DFT results

HSE gives N on O's site near the interface of amorphous Al2O3 on amorphous InGa3Zn2O8 (1.2 Å into the amorphous Al2O3 from interface 1, at a site bonded to 2 Al + 1 Ga) (remark: one site in one model; a metastable level; includes a wider rearrangement of the stack; not converged with the cell's size; this method missed its lab check) a thermodynamic charge-state transition energy (+3/+2) measured from the valence band top of amorphous InGa3Zn2O8 of 1.17 eV, an E_c − E(+3/+2), amorphous InGa3Zn2O8 of 1.69 eV, a thermodynamic charge-state transition energy (+3/+2) measured from the valence band top of amorphous Al2O3 of 0.89 eV and an E_c − E(+3/+2), amorphous Al2O3 of 4.55 eV.
HSE predicts that interstitial O near the interface of amorphous HfO2 on amorphous InGa3Zn2O8 (3.4 Å into the amorphous HfO2 from interface 2, bonded to 2 Hf + 1 O at charge +2, bonded to 3 Hf at charge -2) (remark: one site in one model; a metastable level; the defect moves or rebonds away from this site; its depth differs with its charge; this method missed its lab check) has a thermodynamic charge-state transition energy (0/-1) measured from the valence band top of amorphous InGa3Zn2O8 of 1.75 eV, an E_c − E(0/-1), amorphous InGa3Zn2O8 of 1.11 eV, a thermodynamic charge-state transition energy (0/-1) measured from the valence band top of amorphous HfO2 of 1.67 eV, an E_c − E(0/-1), amorphous HfO2 of 3.89 eV, a thermodynamic charge-state transition energy (0/-2) measured from the valence band top of amorphous InGa3Zn2O8 of 1.50 eV and a thermodynamic charge-state transition energy (-1/-2) measured from the valence band top of amorphous InGa3Zn2O8 of 1.24 eV.